Compound & Space group & Functional & Result \\
\hline
Ti4SiC2 & Cmcm & r2SCAN & free-carrier plasma frequency 3.29 eV; r.m.s. Fermi speed 3.49 ×10⁵ m/s; product of resistivity and mean free path 16.4 ×10⁻¹⁶ Ω m²; lowest free-carrier plasma energy 2.66 eV; maximum plasma frequency 4.25 eV; electrical resistivity times electron mean free path (ρ·λ) for transport along the best axis 9.92 ×10⁻¹⁶ Ω m² \\
tetragonal La$_2$Pd$_2$Ga & P4/mbm & r2SCAN & free-carrier plasma frequency 3.57 eV; r.m.s. Fermi speed 4.26 ×10⁵ m/s; product of resistivity and mean free path 17.8 ×10⁻¹⁶ Ω m²; lowest free-carrier plasma energy 3.43 eV; maximum plasma frequency 3.84 eV; electrical resistivity times electron mean free path (ρ·λ) for transport along the best axis 16.6 ×10⁻¹⁶ Ω m² \\
orthorhombic Y$_2$ZnSnGe & Pmmn & r2SCAN & free-carrier plasma frequency 2.27 eV; r.m.s. Fermi speed 4.51 ×10⁵ m/s; product of resistivity and mean free path 45.7 ×10⁻¹⁶ Ω m²; lowest free-carrier plasma energy 1.96 eV; maximum plasma frequency 2.59 eV; electrical resistivity times electron mean free path (ρ·λ) for transport along the best axis 38.1 ×10⁻¹⁶ Ω m² \\
hexagonal Ti$_2$BiN & P6$_3$/mmc & r2SCAN & free-carrier plasma frequency 5.10 eV; r.m.s. Fermi speed 5.89 ×10⁵ m/s; product of resistivity and mean free path 11.7 ×10⁻¹⁶ Ω m²; lowest free-carrier plasma energy 4.42 eV; maximum plasma frequency 5.41 eV; electrical resistivity times electron mean free path (ρ·λ) for transport along the best axis 10.4 ×10⁻¹⁶ Ω m² \\
TiPd2Cu2 & C2/m & r2SCAN & free-carrier plasma frequency 4.35 eV; r.m.s. Fermi speed 4.48 ×10⁵ m/s; product of resistivity and mean free path 12.1 ×10⁻¹⁶ Ω m²; lowest free-carrier plasma energy 3.84 eV; maximum plasma frequency 4.76 eV; electrical resistivity times electron mean free path (ρ·λ) for transport along the best axis 9.62 ×10⁻¹⁶ Ω m² \\
Y5Ir2Au & I4/mcm & r2SCAN & free-carrier plasma frequency 2.07 eV; r.m.s. Fermi speed 2.59 ×10⁵ m/s; product of resistivity and mean free path 31.9 ×10⁻¹⁶ Ω m²; lowest free-carrier plasma energy 1.87 eV; maximum plasma frequency 2.17 eV; electrical resistivity times electron mean free path (ρ·λ) for transport along the best axis 29.6 ×10⁻¹⁶ Ω m² \\
orthorhombic KPtNpS$_3$ & Cmcm & r2SCAN & free-carrier plasma frequency 1.43 eV; r.m.s. Fermi speed 2.53 ×10⁵ m/s; product of resistivity and mean free path 67.2 ×10⁻¹⁶ Ω m²; lowest free-carrier plasma energy 0.02 eV; maximum plasma frequency 2.36 eV; electrical resistivity times electron mean free path (ρ·λ) for transport along the best axis 25.3 ×10⁻¹⁶ Ω m² \\
orthorhombic GdIrCu & Imma & r2SCAN & free-carrier plasma frequency 3.56 eV; r.m.s. Fermi speed 4.24 ×10⁵ m/s; product of resistivity and mean free path 17.4 ×10⁻¹⁶ Ω m²; lowest free-carrier plasma energy 3.39 eV; maximum plasma frequency 3.67 eV; electrical resistivity times electron mean free path (ρ·λ) for transport along the best axis 16.5 ×10⁻¹⁶ Ω m² \\
orthorhombic LaY$_2$Pd & Cmcm & r2SCAN & free-carrier plasma frequency 2.40 eV; r.m.s. Fermi speed 2.71 ×10⁵ m/s; product of resistivity and mean free path 25.0 ×10⁻¹⁶ Ω m²; lowest free-carrier plasma energy 2.07 eV; maximum plasma frequency 2.64 eV; electrical resistivity times electron mean free path (ρ·λ) for transport along the best axis 21.8 ×10⁻¹⁶ Ω m² \\
TiPtAuZn & F-43m & r2SCAN & free-carrier plasma frequency 5.14 eV; r.m.s. Fermi speed 4.89 ×10⁵ m/s; product of resistivity and mean free path 9.42 ×10⁻¹⁶ Ω m² \\
Pd4CuAu3 & I4/mmm & r2SCAN & free-carrier plasma frequency 5.94 eV; r.m.s. Fermi speed 6.53 ×10⁵ m/s; product of resistivity and mean free path 10.3 ×10⁻¹⁶ Ω m²; lowest free-carrier plasma energy 5.63 eV; maximum plasma frequency 6.09 eV; electrical resistivity times electron mean free path (ρ·λ) for transport along the best axis 9.61 ×10⁻¹⁶ Ω m² \\
monoclinic MnSbSe & P2$_1$/c & r2SCAN & free-carrier plasma frequency 2.08 eV; r.m.s. Fermi speed 3.99 ×10⁵ m/s; product of resistivity and mean free path 49.4 ×10⁻¹⁶ Ω m²; lowest free-carrier plasma energy 1.86 eV; maximum plasma frequency 2.42 eV; electrical resistivity times electron mean free path (ρ·λ) for transport along the best axis 39.3 ×10⁻¹⁶ Ω m² \\